DFT results

[MACE-MPA-0 (machine-learned potential)] In6PAs5 [No. 6]: Debye temperature from elastic constants = 222.1 K
[DFT-PBEsol] Mg2HgS3 [No. 156]: effective mass of electrons = 0.16 m_0
[DFT-PBE] HfPd5 [F-43m]: average volume per atom = 16.5 Å^3/atom
[DFT (r2SCAN)] calcium-ferrite-type CaCo2O4, -1% uniaxial strain along [100] (remark: doubtful): mh* (harmonic average over directions) = 6.524 m_0
[rVV10] TiSi2O6 [No. 5]: E_form = -2.96 eV atom⁻¹
[DFT-PBEsol] CdInTeSe [No. 123], +4.5% uniaxial strain along [110], other dimensions held: DOS within ~0.2 eV of EF = 0.236 states/eV per atom, average Fermi velocity = 10.92 10⁵ m/s, E(ε) − E(0) = 13.80 meV atom⁻¹, applied uniaxial stress (σ > 0 for tension) = 3.718 GPa
[r2SCAN+rVV10] MnH2O2 [No. 164], on the lattice of MgH2O2: Voigt–Reuss–Hill shear modulus = 42.12 GPa, Young's modulus (Voigt–Reuss–Hill average) = 111.4 GPa, C11 = 191.0 GPa, C12 = 97.82 GPa, C13 = 64.17 GPa, C33 = 132.8 GPa
[SevenNet-l3i5+D3(BJ) (machine-learned potential)] Ca2PbSnF8 [No. 99]: E_form = -3.06 eV atom⁻¹
[DFT (LDA)] Ta5As4 [No. 87]: theoretical band gap = 0.00 eV
[PET-OMat-S (machine-learned potential)] Li4Mn3NiO8 [No. 166] (remark: not the ground state; without LO-TO splitting): ω_max(Γ) = 554 cm-1
[DFT (LDA)] PbCdSe2 [No. 160]: E_form = -0.35 eV atom⁻¹
[revTPSS] SnSrTi2O6 [No. 123] (remark: doubtful: it includes the strain energy of another functional's geometry): E_form = -2.71 eV atom⁻¹
[rVV10] IrPdSi2 [P21/m] (remark: doubtful: it includes the strain energy of another functional's geometry): E_form = -0.50 eV atom⁻¹
[revPBE] Ag2Cu3AuSn2 [Pm], -0.5% biaxial strain in the (001) plane: DOS within ~0.2 eV of EF = 0.263 states/eV per atom
[BLYP] TiGeSi [C2/c], +1.6% biaxial strain in the (001) plane, other dimensions held: theoretical band gap = 0.00 eV
[DFT (r2SCAN)] YLuSi2O7 [C2], -1.6% uniaxial strain along [001]: average volume per atom = 12.8 Å^3/atom
[MACE-MPA-0 (machine-learned potential)] Mg3SeTe2 [No. 164]: E_form = -0.94 eV atom⁻¹
[PET-OMat-S (machine-learned potential)] Au3Ag2In2Bi3 [No. 12] (remark: without LO-TO splitting): ω_max(Γ) = 148 cm-1
[DFT-PBE] Li2CoCl4 [No. 65], +1.6% uniaxial strain along [100]: average volume per atom = 19.8 Å^3/atom
[PET-OMAD-S (machine-learned potential)] TlSe-type TlS: E_form = -0.22 eV atom⁻¹ [lab value: formation enthalpy = -52.72 kJ/mol (298 K)]
[CHGNet 0.3.0 (machine-learned potential)] Cd4HgSe5 [I-4m2], +2% biaxial strain in the (100) plane: E(ε) − E(0) = 2.621 meV atom⁻¹, direction-averaged in-plane stress σip (positive for tension) = 0.665 GPa
[DFT-PBEsol] MgGa2GeN4 [No. 82], -0.75% biaxial strain in the (001) plane: average volume per atom = 11.5 Å^3/atom
[rev-vdW-DF2] Ni2Sb2S3Se3 [No. 146]: E_form = -0.23 eV atom⁻¹
[DFT (LDA)] YGa3 [No. 221]: E_form = -0.61 eV atom⁻¹